Calculated properties

We ran HSE06 ΔSCF on r²SCAN+rVV10 geometries on an O atom (in C6H19GaHfN3O2; bonded to Ga and Hf) of the adsorbed product of the step Ga-O-H* + Hf(NMe2)4 → Ga-O-Hf(NMe2)3* + HNMe2 (earlier: GaMe3 binds at O-H and loses Me as CH4, then H2O replaces the grafted group's Me with OH, releasing CH4 (twice)) on α-cristobalite SiO2(101) with 4.9 Q³ silanols/nm² (coverage 0.61 per nm²) (remark: its lab check passed, but had no case like this; the product may have lower forms) and found that its core-level O 1s binding energy (from the vacuum level of the adsorbate-free surface, calibrated to one measured line) is 536.03 eV and its core-level O 1s binding-energy shift (relative to the substrate's own line) is -1.92 eV.